First-principles data

At the r²SCAN+U level, the barium molybdenum oxide BaMoO3 in C222_1, no. 20 (remark: without LO-TO splitting) shows a highest optical phonon frequency at Γ of 710 cm^-1.
According to r²SCAN+rVV10, the bismuth copper oxide BiCuO2 in P2_1/m, no. 11 (remark: without LO-TO splitting) has a highest optical phonon frequency at Γ of 648 cm^-1.
According to r²SCAN+rVV10, SiTe2 in I-42d, no. 122 (remark: without LO-TO splitting) has a highest optical phonon frequency at Γ of 380 cm^-1.
According to r²SCAN+rVV10, the cesium aluminum bromide CsAlBr4 in Pnma, no. 62 (remark: has imaginary modes; without LO-TO splitting) has a highest optical phonon frequency at Γ of 430 cm^-1.